Within PBEsol ΔSCF on r²SCAN geometries, Al on Si's site next to interstitial Na in alpha-quartz SiO2 [P3221] (charge 0, atom: Na with 6 O at 2.16 to 2.65 Å, part of the defect) (remark: such values missed their lab check, which had only other elements) is found to have a Na 1s XPS chemical shift vs. interstitial Na (q = +1) of -1.19 eV.
the reaction Ir(CH2CHCH2)3* + O* → Ir(CH2CHCH2)2(CH2CHCH)* + OH* on Ir(100) was studied in rev-vdW-DF2 (remark: a lower path, on which other bonds change too, may exist), where its breaking C-H bond distance at the TS equals 1.33 Å, its d(H–O) at the transition state for the incipient bond equals 1.33 Å, its modulus of the imaginary harmonic frequency of the transition structure on a rigid slab equals 1157 cm-1, its total net Bader charge of the adsorbed species in the TS geometry equals -0.42 e and its ZPE correction to the forward barrier equals -0.12 eV.
Within r2SCAN, an added W atom in a-SiCN:H (H content 21 at.%) (charge state +3, averaged over the lowest-energy site in each cell) (remark: the glass is a bond-switching model; the guest binds to a flaw of the glass in some cells) is found to have a net atomic charge of W from Bader analysis of 1.75 e and a net spin magnetization of 1 Bohr magnetons.
Within HSE06, a C_Si-Ti_Si pair in beta-Si3N4 (lowest-energy configuration for each charge state) (remark: the supercell may bias an open shell's anisotropy; not checked against measurements) is found to have a lowest eigenvalue of the elastic dipole tensor in charge state -1, with the Fermi level at the VBM (positive for lattice expansion) of -3.6 eV, an intermediate principal value of the elastic dipole tensor (positive = expansive) for charge state -1, Fermi level at the VBM of -2.0 eV and a P_max(q = -1, EF = E_VBM), largest eigenvalue of the elastic dipole tensor (positive = expansion) of 16.9 eV.
Within optB86b-vdW on r²SCAN geometries, Be migration by the vacancy mechanism in Pd2Si [P-62m] (on Pd's site, paired with a vacancy of Pd) (remark: the same calculation in r2SCAN missed its lab check; the whole cell distorts, so it may depend on the cell's size) is found to have a Q at fixed vacancy concentration of 0.82 eV.
the gas-phase dissociative ionization e⁻ + V(OH)(OEt)3 → V(OH)(OEt)2 + OEt⁺ (rearranged) + 2 e⁻ was studied in ωB97M-V//ωB97X-D3(BJ) (remark: not checked against measurements), where its thermochemical threshold Eth(0 K) equals 9.58 eV.
Within r²SCAN+rVV10//rev-vdW-DF2, CH3OH(ad) → CH3O(ad) + H(ad) on Cp/Ru(0001) (Cp precoverage 1.3 × 10¹⁴ cm⁻²) (A = 1.59 nm²) (remark: the same calculation in rev-vdW-DF2 missed its lab check on clean surfaces' barriers; any barrier to entering the layer is left out) is found to have an ETS relative to the gas-phase reactant of -0.16 eV.
Within r2SCAN, O_i in m-ZrO2 (M_tot = 0 μ_B at q = +2, M_tot = 1 μ_B at q = +1) (remark: one charge is never the lowest (negative U); such energies were too low in their lab check) is found to have a vertical emission energy for radiative capture of an electron by the defect in charge state +2 of 0.68 eV.
Within r²SCAN on r²SCAN+rVV10 geometries, the reaction Si-O + CH3OH → Si-OCH3 + H-O of one molecule with one Si-O bond in bridged organosilica glass (SiCOH) with 25% CH2 and 75% O bridges (simulated as Si32C16O48H32) (one bond selected for low ETS, r = 1.63 Å, CN(attacked Si) = 4 O, CN(leaving O) = 2 Si, θ(Si–O–Si) = 134°) (remark: barely checked against measurements; the glass is a bond-switching model; probably about 0.2 eV too low, to judge by coupled cluster on molecules) is found to have a ΔE‡ (relative to the separated gas molecule and glass) of 1.12 eV and a transition-state energy above the molecule's lowest state beside the bond of 1.37 eV.
Within LAK on r²SCAN geometries, an O atom (bonded to 1 In, 1 Ga and 2 Zn at 1.86 to 2.46 Å) in amorphous In-Ga-Zn-O (In:Ga:Zn = 3:2:1) (defect-free, melt-quenched sample 4) (remark: such values missed their lab check; a learned potential made the glass) is found to have a ¹⁷O QCC (C_Q) of 3.59 MHz.
atomic Al adsorbed on Al/Co-terminated CoAl(110) precovered with 14.3 Al per nm² (A = 0.91 nm²) was studied in RPBE//rev-vdW-DF2 (remark: the same calculation in rev-vdW-DF2 missed its lab check on clean surfaces), where its ΔE_form vs. Al(s) equals -0.01 eV and its ΔE_ads relative to the clean surface (positive = weaker adsorption) equals 0.33 eV.
Within rev-vdW-DF2, the reaction Si2H6* → SiH3SiH2* + H* on Si-terminated Mo3Si(110) precovered with 5.9 I per nm² (1.35 nm² cell) (remark: getting through the layer probably has a higher barrier) is found to have a breaking Si-H bond distance at the TS of 2.18 Å, a modulus of the imaginary harmonic frequency of the transition structure on a rigid slab of 417 cm-1, a total net Bader charge of the adsorbed species in the TS geometry of -0.61 e and a ZPE correction to the forward barrier of -0.08 eV.